Computed values

hexagonal Au$_2$Zn$_4$GeSi (P$\bar{6}$m2, #187); r²SCAN+D3(BJ) (remark: doubtful); N(E) within ~0.2 eV of E$_F$: 0.419 states/eV per atom
cubic RhNiCuSi (F$\bar{4}$3m, #216); DFT (LDA); N(E) within ~0.2 eV of E$_F$: 0.540 states/eV per atom; avg. Fermi velocity v$_F$: 4.524 10⁵ m/s
CaRuGa2 (P4/mmm); WC; N(E) within ~0.2 eV of E$_F$: 0.334 states/eV per atom; avg. Fermi velocity v$_F$: 5.074 10⁵ m/s
orthorhombic TaGeSi (Fdd2, #43), in the unit cell of MoGeSi; vdW-DF-C09; N(E) within ~0.2 eV of E$_F$: 0.335 states/eV per atom
YNi3Si2 (Cmmm); DFT (r2SCAN); N(E) within ~0.2 eV of E$_F$: 0.570 states/eV per atom; intraband plasma frequency ω$_p$ (isotropic average): 4.796 eV; ⟨ρλ⟩ (orientational average): 10.36 10⁻¹⁶ Ω m²
tetragonal MgScZnPt (P4mm, #99); WC+SOC; N(E) within ~0.2 eV of E$_F$: 0.526 states/eV per atom
trigonal MoSnSSe$_3$ (P3m1, #156), pressurized to 1.5 GPa; rVV10; N(E) within ~0.2 eV of E$_F$: 0.351 states/eV per atom
orthorhombic Ru$_3$RhAl$_4$ (Cmmm, #65); hybrid DFT (HSE06); N(E) within ~0.2 eV of E$_F$: 0.319 states/eV per atom
orthorhombic Lu$_2$Ni$_2$Al (Immm, #71); optB88-vdW; N(E) within ~0.2 eV of E$_F$: 0.661 states/eV per atom
rhombohedral P$_4$Te$_3$ (R$\bar{3}$m, #166); HSEsol; N(E) within ~0.2 eV of E$_F$: 0.134 states/eV per atom
rhombohedral V$_3$Mo$_2$ (R$\bar{3}$m, #166), pressurized to 6 GPa; mBEEF; N(E) within ~0.2 eV of E$_F$: 0.756 states/eV per atom
monoclinic Sr$_2$SnPbSi (Pm, #6); r²SCAN+SOC; N(E) within ~0.2 eV of E$_F$: 0.346 states/eV per atom
WRu4Al3 (Pmmm); DFT (r2SCAN); N(E) within ~0.2 eV of E$_F$: 0.391 states/eV per atom
tetragonal Au$_2$PdIn (I$\bar{4}$m2, #119); DFT (r2SCAN); N(E) within ~0.2 eV of E$_F$: 0.371 states/eV per atom; intraband plasma frequency ω$_p$ (isotropic average): 7.511 eV; in-plane Drude plasma frequency: 7.000 eV; Drude ħω_p (c-axis component): 8.442 eV; ⟨ρλ⟩ (orientational average): 9.096 10⁻¹⁶ Ω m²; ρλ perpendicular to the c-axis: 9.655 10⁻¹⁶ Ω m²
rhombohedral Si$_5$CGe$_4$ (R3m, #160), -3% uniaxial strain parallel to [0001]; OFR2; N(E) within ~0.2 eV of E$_F$: 0.062 states/eV per atom
cubic CrCu$_3$ (Fm$\bar{3}$m, #225); DFT-PBEsol (remark: not the ground state); N(E) within ~0.2 eV of E$_F$: 0.637 states/eV per atom; avg. Fermi velocity v$_F$: 3.781 10⁵ m/s; degree of spin polarisation around E$_F$: 11.56 %; Hill shear modulus: 35.57 GPa; Young's modulus E in the Hill approximation: 98.47 GPa; c$_{11}$: 144.6 GPa